DFT results

At the r2SCAN level, CuIn5S8 (space group C2) shows a specific heat capacity at constant volume cV (T = 298 K) of 0.357 J/g·K.
At the r2SCAN level, Mg3ReH7 (space group P63/mmc) shows a computed band gap Eg of 3.01 eV.